Relaxed structures from a DFT study of interstitial Au at the 90° Shockley partial in Si (Fd-3m)

They can include metastable forms and reference structures, such as a clean host or a free molecule. Learned potentials proposed many of the starting structures, and made any amorphous part.

The defect in the dipole's cell (AuSi576, net moment 1 μB), relaxed in r2SCAN:
577
Lattice="18.8433 -18.9121 -0.0004 21.0148 18.9121 -0.0003 0 0 15.3992" pbc="T T T"
Si 16.483 -12.98 0.033
Si 23.093 -12.996 0.043
Si 18.694 -12.197 0.032
Si 25.264 -12.161 0.038
Si 11.938 -9.843 0.025
Si 7.474 -6.66 0.047
Si 9.703 -5.789 0.043
Si 30.769 3.396 0.041
Si 30.742 5.806 0.034
Si 32.971 6.674 0.037
Si 26.267 9.028 0.013
Si 21.791 9.843 0
Si 28.498 9.854 0.029
Si 15.171 12.176 0.021
Si 21.757 12.203 0.033
Si 17.352 12.993 0.025
Si 23.972 12.989 0.045
Si 21.02 -16.157 0.091
Si 16.598 -15.337 0.066
Si 9.69 -3.374 0.066
Si 31.808 -2.911 0.08
Si 5.07 -2.754 0.102
Si 38.037 -0.392 0.119
Si 35.822 0.426 0.128
Si 35.412 2.773 0.064
Si 8.652 2.898 0.128
Si 4.352 3.563 0.096
Si 17.262 15.342 0.065
Si 23.875 15.35 0.082
Si 19.439 16.154 0.073
Si 2.493 0.397 0.174
Si 4.747 -0.397 0.252
Si 31.489 -0.618 0.427
Si 9.089 0.619 0.531
Si 29.276 -0.575 1.398
Si 11.353 0.63 1.429
Si 15.726 -0.395 1.696
Si 24.605 0.372 1.735
Si 26.408 -3.583 1.839
Si 13.139 -3.472 1.824
Si 19.871 -3.549 1.831
Si 22.101 -2.755 1.832
Si 28.635 -2.844 1.82
Si 15.437 -2.741 1.823
Si 22.346 -0.396 1.759
Si 17.984 0.395 1.762
Si 18.284 2.743 1.822
Si 11.778 2.911 1.787
Si 20.525 3.543 1.839
Si 13.991 3.601 1.806
Si 14.055 5.94 1.845
Si 21.948 -9.852 1.92
Si 15.308 -9.825 1.922
Si 28.524 -9.791 1.872
Si 17.534 -9.052 1.914
Si 24.145 -9.045 1.911
Si 30.732 -6.757 1.872
Si 17.55 -6.691 1.875
Si 24.154 -6.704 1.878
Si 13.082 -5.851 1.877
Si 19.778 -5.909 1.87
Si 26.363 -5.924 1.856
Si 25.013 2.701 1.874
Si 27.357 3.391 1.886
Si 27.376 5.802 1.913
Si 20.636 5.902 1.873
Si 16.261 6.709 1.868
Si 22.874 6.686 1.888
Si 9.692 6.804 1.865
Si 16.282 9.054 1.904
Si 22.904 9.051 1.92
Si 11.902 9.833 1.872
Si 25.137 9.832 1.933
Si 18.481 9.852 1.915
Si 17.715 -16.144 2.006
Si 19.909 -15.353 2.009
Si 13.136 -12.983 1.962
Si 19.798 -12.998 1.966
Si 15.355 -12.191 1.953
Si 21.994 -12.204 1.961
Si 10.823 -9.02 1.952
Si 10.826 -6.618 1.956
Si 32.922 -5.97 1.954
Si 6.319 -5.892 1.978
Si 32.87 -3.638 2.009
Si 6.245 -3.52 2.015
Si 35.016 -2.766 1.993
Si 8.464 -2.652 2.027
Si 32.055 2.716 1.971
Si 5.447 2.765 2.033
Si 34.257 3.564 1.98
Si 7.574 3.661 2.04
Si 7.515 5.993 1.97
Si 29.623 6.636 1.952
Si 29.617 9.037 1.951
Si 18.444 12.206 1.952
Si 25.11 12.206 1.964
Si 20.643 12.998 1.962
Si 20.542 15.355 2.001
Si 22.739 16.146 2.014
Si 1.429 -0.404 2.095
Si 34.844 -0.399 2.065
Si 32.666 0.403 2.139
Si 39.042 0.408 2.078
Si 5.811 0.418 2.203
Si 8.088 -0.314 2.389
Au 27.494 -0.613 3.262
Si 12.366 -0.304 3.422
Si 14.656 0.408 3.596
Si 29.562 0.546 3.644
Si 12.018 -2.647 3.742
Si 25.235 -0.622 3.737
Si 19.054 -0.402 3.695
Si 21.302 0.402 3.707
Si 14.997 2.751 3.722
Si 17.22 3.54 3.749
Si 10.777 3.76 3.737
Si 18.624 -9.865 3.847
Si 25.231 -9.822 3.843
Si 20.831 -9.091 3.841
Si 14.197 -9.02 3.846
Si 27.427 -9.037 3.799
Si 20.827 -6.748 3.804
Si 27.422 -6.714 3.788
Si 14.205 -6.648 3.808
Si 23.028 -5.984 3.8
Si 29.638 -6.002 3.788
Si 16.454 -5.893 3.798
Si 23.06 -3.661 3.77
Si 29.631 -3.682 3.765
Si 16.541 -3.534 3.755
Si 25.248 -2.925 3.763
Si 18.798 -2.753 3.758
Si 21.61 2.749 3.761
Si 28.69 2.757 3.794
Si 23.881 3.529 3.77
Si 17.327 5.897 3.787
Si 23.984 5.893 3.807
Si 10.784 6.065 3.776
Si 13.001 6.748 3.774
Si 19.544 6.695 3.801
Si 26.243 6.651 3.815
Si 13.002 9.069 3.793
Si 19.575 9.053 3.835
Si 15.199 9.844 3.833
Si 21.791 9.842 3.847
Si 21.02 -16.156 3.944
Si 16.577 -15.352 3.926
Si 16.466 -12.995 3.89
Si 23.093 -12.994 3.894
Si 18.676 -12.218 3.886
Si 25.264 -12.156 3.888
Si 11.966 -9.801 3.877
Si 7.476 -6.661 3.897
Si 9.704 -5.79 3.894
Si 9.692 -3.374 3.916
Si 31.755 -2.801 3.9
Si 35.384 2.764 3.933
Si 4.351 3.565 3.948
Si 30.914 3.553 3.895
Si 30.817 5.914 3.882
Si 33.028 6.736 3.889
Si 26.266 9.038 3.851
Si 28.5 9.852 3.879
Si 15.166 12.18 3.876
Si 21.758 12.203 3.882
Si 17.344 13.004 3.881
Si 23.973 12.988 3.893
Si 23.876 15.35 3.933
Si 17.251 15.358 3.925
Si 19.43 16.16 3.933
Si 5.07 -2.754 3.953
Si 31.635 -0.43 4.039
Si 37.981 -0.391 4.018
Si 2.494 0.399 4.03
Si 8.652 2.897 3.977
Si 4.747 -0.397 4.103
Si 35.733 0.41 4.057
Si 9.092 0.618 4.38
Si 11.357 0.63 5.278
Si 28.615 -0.602 5.504
Si 15.726 -0.395 5.547
Si 17.984 0.394 5.616
Si 11.78 2.911 5.635
Si 28.522 -9.794 5.719
Si 30.729 -6.773 5.71
Si 17.545 -6.697 5.732
Si 24.134 -6.725 5.732
Si 26.338 -5.957 5.717
Si 13.082 -5.852 5.729
Si 19.772 -5.915 5.728
Si 19.861 -3.555 5.697
Si 26.371 -3.63 5.691
Si 13.14 -3.472 5.676
Si 28.585 -2.911 5.687
Si 22.088 -2.76 5.696
Si 15.437 -2.741 5.675
Si 22.293 -0.399 5.668
Si 24.516 0.398 5.679
Si 18.284 2.742 5.672
Si 24.994 2.721 5.676
Si 27.334 3.433 5.674
Si 20.523 3.543 5.688
Si 13.993 3.6 5.655
Si 27.367 5.83 5.722
Si 14.056 5.939 5.694
Si 20.636 5.902 5.722
Si 16.262 6.707 5.716
Si 22.873 6.687 5.733
Si 9.691 6.801 5.713
Si 11.903 9.821 5.714
Si 13.118 -13 5.825
Si 19.793 -13.003 5.818
Si 15.34 -12.204 5.814
Si 21.989 -12.212 5.814
Si 21.939 -9.862 5.773
Si 15.3 -9.834 5.778
Si 17.528 -9.059 5.77
Si 24.134 -9.06 5.767
Si 10.822 -9.02 5.805
Si 10.826 -6.618 5.809
Si 6.32 -5.893 5.827
Si 32.898 -5.937 5.785
Si 32.831 -3.591 5.828
Si 7.514 5.992 5.819
Si 29.621 6.634 5.8
Si 29.617 9.036 5.806
Si 16.282 9.053 5.752
Si 22.904 9.052 5.767
Si 25.137 9.833 5.777
Si 18.48 9.853 5.763
Si 18.443 12.207 5.8
Si 25.111 12.206 5.812
Si 20.643 12.997 5.811
Si 17.711 -16.147 5.861
Si 19.905 -15.356 5.862
Si 6.247 -3.52 5.865
Si 8.465 -2.652 5.876
Si 34.982 -2.748 5.851
Si 1.429 -0.406 5.949
Si 39.04 0.407 5.94
Si 32.004 2.708 5.868
Si 5.447 2.765 5.883
Si 34.224 3.541 5.858
Si 7.574 3.66 5.889
Si 20.54 15.353 5.852
Si 22.738 16.144 5.864
Si 34.605 -0.401 5.981
Si 32.304 0.349 6.121
Si 5.813 0.417 6.052
Si 8.09 -0.314 6.238
Si 12.368 -0.304 7.272
Si 14.658 0.408 7.448
Si 27.788 0.367 7.425
Si 27.411 -6.747 7.639
Si 29.629 -6.066 7.631
Si 29.627 -3.765 7.609
Si 23.157 -3.554 7.624
Si 16.527 -3.545 7.611
Si 18.781 -2.76 7.618
Si 25.373 -2.771 7.612
Si 12.019 -2.646 7.592
Si 19.021 -0.405 7.566
Si 25.571 -0.417 7.575
Si 21.256 0.403 7.594
Si 21.608 2.749 7.61
Si 28.376 2.666 7.641
Si 14.998 2.752 7.573
Si 17.221 3.539 7.6
Si 23.885 3.531 7.61
Si 10.779 3.761 7.585
Si 17.327 5.896 7.636
Si 10.786 6.066 7.625
Si 13.003 6.748 7.622
Si 19.544 6.695 7.65
Si 13.002 9.069 7.64
Si 16.47 -12.991 7.743
Si 23.09 -13.001 7.745
Si 18.682 -12.208 7.738
Si 25.261 -12.168 7.74
Si 11.931 -9.852 7.729
Si 18.638 -9.849 7.7
Si 25.224 -9.837 7.695
Si 14.169 -9.052 7.698
Si 20.85 -9.061 7.693
Si 27.42 -9.063 7.651
Si 7.476 -6.66 7.748
Si 14.188 -6.671 7.66
Si 20.865 -6.705 7.658
Si 16.439 -5.908 7.652
Si 23.076 -5.907 7.653
Si 9.704 -5.789 7.745
Si 30.722 5.792 7.741
Si 23.982 5.895 7.652
Si 26.243 6.653 7.655
Si 32.956 6.661 7.743
Si 26.264 9.039 7.695
Si 19.575 9.054 7.683
Si 21.792 9.841 7.696
Si 15.194 9.855 7.672
Si 28.499 9.854 7.73
Si 15.156 12.196 7.706
Si 21.758 12.202 7.731
Si 17.339 13.005 7.725
Si 23.973 12.988 7.741
Si 21.019 -16.16 7.794
Si 16.577 -15.351 7.781
Si 9.693 -3.374 7.766
Si 31.746 -2.863 7.778
Si 5.071 -2.755 7.801
Si 35.383 2.761 7.791
Si 8.654 2.898 7.826
Si 30.731 3.374 7.757
Si 4.35 3.56 7.798
Si 23.876 15.348 7.781
Si 17.238 15.358 7.768
Si 19.419 16.157 7.779
Si 37.944 -0.398 7.853
Si 2.497 0.396 7.88
Si 35.68 0.399 7.893
Si 4.751 -0.398 7.953
Si 31.244 -0.586 8.099
Si 9.095 0.62 8.227
Si 28.999 -0.61 9.128
Si 11.357 0.632 9.125
Si 15.717 -0.395 9.406
Si 19.872 -3.551 9.546
Si 26.411 -3.599 9.533
Si 13.136 -3.475 9.528
Si 28.622 -2.898 9.5
Si 15.431 -2.742 9.529
Si 22.103 -2.748 9.547
Si 22.332 -0.394 9.513
Si 17.971 0.396 9.484
Si 24.568 0.406 9.507
Si 18.284 2.744 9.524
Si 11.78 2.913 9.485
Si 20.526 3.545 9.54
Si 13.993 3.603 9.505
Si 14.056 5.942 9.544
Si 21.948 -9.852 9.622
Si 15.295 -9.843 9.627
Si 28.523 -9.802 9.572
Si 17.525 -9.06 9.618
Si 24.142 -9.046 9.615
Si 30.733 -6.789 9.563
Si 17.548 -6.698 9.581
Si 24.154 -6.703 9.579
Si 32.907 -5.967 9.642
Si 13.077 -5.856 9.58
Si 19.778 -5.909 9.578
Si 26.359 -5.936 9.559
Si 24.955 2.744 9.552
Si 27.258 3.493 9.563
Si 20.636 5.904 9.572
Si 27.337 5.866 9.596
Si 16.262 6.711 9.562
Si 22.873 6.687 9.583
Si 9.693 6.795 9.564
Si 16.28 9.057 9.592
Si 22.904 9.051 9.616
Si 11.905 9.809 9.568
Si 25.137 9.832 9.626
Si 18.481 9.852 9.611
Si 18.441 12.207 9.645
Si 17.713 -16.147 9.709
Si 19.908 -15.354 9.71
Si 13.1 -13.02 9.671
Si 19.797 -12.999 9.668
Si 15.326 -12.213 9.659
Si 21.993 -12.205 9.663
Si 10.815 -9.028 9.655
Si 10.823 -6.624 9.658
Si 6.32 -5.893 9.677
Si 32.842 -3.633 9.69
Si 6.247 -3.521 9.713
Si 34.982 -2.759 9.701
Si 8.465 -2.652 9.725
Si 31.966 2.656 9.703
Si 5.451 2.763 9.732
Si 34.19 3.521 9.697
Si 7.576 3.658 9.739
Si 7.516 5.988 9.67
Si 29.6 6.625 9.656
Si 29.612 9.029 9.656
Si 25.111 12.204 9.66
Si 20.642 12.995 9.659
Si 20.538 15.351 9.697
Si 22.737 16.141 9.712
Si 1.42 -0.41 9.79
Si 34.604 -0.413 9.836
Si 39.025 0.402 9.771
Si 5.822 0.417 9.899
Si 32.305 0.304 9.973
Si 8.096 -0.314 10.086
Si 12.357 -0.303 11.123
Si 28.019 0.308 11.145
Si 14.642 0.411 11.299
Si 29.641 -3.743 11.443
Si 12.013 -2.646 11.442
Si 19.047 -0.402 11.416
Si 25.725 -0.403 11.353
Si 21.296 0.405 11.442
Si 14.996 2.754 11.424
Si 10.779 3.757 11.437
Si 18.641 -9.845 11.547
Si 25.229 -9.828 11.543
Si 14.17 -9.051 11.546
Si 20.855 -9.053 11.541
Si 27.425 -9.052 11.499
Si 14.191 -6.67 11.509
Si 20.877 -6.696 11.505
Si 27.421 -6.733 11.485
Si 29.638 -6.048 11.476
Si 16.443 -5.905 11.5
Si 23.091 -5.894 11.5
Si 16.534 -3.542 11.459
Si 23.186 -3.538 11.468
Si 18.792 -2.755 11.466
Si 25.408 -2.748 11.45
Si 28.399 2.648 11.458
Si 21.602 2.755 11.47
Si 17.221 3.545 11.451
Si 23.866 3.543 11.484
Si 17.326 5.902 11.486
Si 23.973 5.904 11.513
Si 10.786 6.062 11.477
Si 13.002 6.745 11.476
Si 19.546 6.695 11.501
Si 26.226 6.675 11.525
Si 13.003 9.065 11.496
Si 19.575 9.053 11.532
Si 15.2 9.838 11.525
Si 21.794 9.837 11.547
Si 21.027 -16.157 11.639
Si 16.572 -15.351 11.622
Si 16.468 -12.991 11.587
Si 23.095 -12.996 11.593
Si 18.682 -12.205 11.584
Si 25.265 -12.161 11.588
Si 11.932 -9.852 11.577
Si 7.474 -6.661 11.598
Si 9.701 -5.791 11.594
Si 9.689 -3.375 11.616
Si 31.774 -2.886 11.639
Si 5.071 -2.756 11.649
Si 35.376 2.756 11.627
Si 30.737 3.375 11.597
Si 4.356 3.564 11.645
Si 30.726 5.791 11.588
Si 32.957 6.662 11.59
Si 26.257 9.052 11.555
Si 28.496 9.853 11.58
Si 15.167 12.171 11.559
Si 21.759 12.198 11.579
Si 17.343 12.999 11.575
Si 23.976 12.981 11.592
Si 23.878 15.343 11.628
Si 17.246 15.351 11.616
Si 19.425 16.155 11.627
Si 37.958 -0.398 11.698
Si 2.508 0.399 11.712
Si 35.698 0.398 11.731
Si 8.653 2.896 11.677
Si 4.756 -0.399 11.794
Si 31.328 -0.604 12
Si 9.09 0.618 12.081
Si 29.077 -0.606 12.985
Si 11.352 0.631 12.98
Si 15.712 -0.394 13.246
Si 28.647 -2.886 13.346
Si 22.408 -0.393 13.343
Si 17.963 0.399 13.317
Si 24.687 0.39 13.319
Si 11.779 2.911 13.337
Si 28.524 -9.798 13.421
Si 30.732 -6.773 13.416
Si 17.554 -6.693 13.428
Si 24.163 -6.695 13.427
Si 13.077 -5.855 13.427
Si 19.786 -5.904 13.425
Si 26.369 -5.923 13.407
Si 26.432 -3.584 13.378
Si 13.134 -3.475 13.374
Si 19.887 -3.545 13.39
Si 15.429 -2.741 13.373
Si 22.123 -2.741 13.389
Si 18.282 2.746 13.376
Si 24.983 2.737 13.398
Si 20.525 3.546 13.4
Si 27.285 3.477 13.395
Si 13.992 3.603 13.357
Si 14.055 5.942 13.398
Si 20.635 5.905 13.427
Si 27.349 5.855 13.439
Si 16.262 6.709 13.416
Si 22.873 6.685 13.447
Si 9.692 6.798 13.413
Si 16.282 9.054 13.45
Si 11.903 9.82 13.419
Si 17.725 -16.142 13.547
Si 13.109 -13.012 13.516
Si 19.803 -12.994 13.513
Si 15.335 -12.206 13.506
Si 21.998 -12.199 13.51
Si 15.3 -9.837 13.474
Si 21.954 -9.846 13.469
Si 17.53 -9.055 13.466
Si 10.816 -9.026 13.502
Si 24.148 -9.039 13.462
Si 10.823 -6.623 13.506
Si 32.921 -5.989 13.492
Si 6.318 -5.892 13.528
Si 32.871 -3.663 13.539
Si 31.987 2.666 13.546
Si 34.207 3.53 13.54
Si 7.515 5.99 13.519
Si 29.606 6.627 13.502
Si 22.903 9.05 13.474
Si 29.614 9.031 13.504
Si 18.482 9.849 13.461
Si 25.137 9.829 13.491
Si 18.446 12.202 13.494
Si 25.11 12.203 13.518
Si 20.646 12.992 13.507
Si 20.546 15.348 13.543
Si 19.916 -15.349 13.553
Si 6.244 -3.52 13.564
Si 35 -2.765 13.553
Si 8.463 -2.652 13.576
Si 1.449 -0.407 13.624
Si 39.073 0.412 13.593
Si 5.448 2.764 13.582
Si 7.574 3.659 13.589
Si 22.743 16.141 13.557
Si 34.665 -0.412 13.686
Si 5.811 0.416 13.75
Si 32.39 0.325 13.83
Si 8.087 -0.315 13.938
Si 12.362 -0.304 14.974
Si 28.098 0.322 15.016
Si 14.65 0.409 15.148
Si 19.04 -0.404 15.237
Si 25.78 -0.409 15.226
Si 21.287 0.399 15.242
Si 27.426 -9.048 15.348
Si 27.423 -6.728 15.335
Si 29.637 -6.027 15.333
Si 16.442 -5.904 15.345
Si 23.095 -5.891 15.347
Si 29.646 -3.715 15.305
Si 16.531 -3.542 15.301
Si 23.192 -3.535 15.316
Si 18.787 -2.756 15.303
Si 25.418 -2.746 15.298
Si 12.015 -2.646 15.291
Si 21.619 2.745 15.319
Si 28.438 2.658 15.3
Si 14.995 2.752 15.273
Si 17.217 3.543 15.301
Si 23.9 3.516 15.345
Si 10.778 3.761 15.287
Si 17.325 5.9 15.338
Si 10.785 6.066 15.327
Si 13 6.752 15.327
Si 13 9.075 15.348
Si 18.648 -9.839 15.394
Si 25.23 -9.828 15.391
Si 14.174 -9.045 15.393
Si 20.86 -9.05 15.389
Si 14.192 -6.666 15.355
Si 20.881 -6.692 15.353
Si 23.987 5.884 15.367
Si 26.25 6.636 15.388
Si 19.542 6.697 15.353
Si 19.574 9.055 15.386
Si 15.201 9.842 15.381
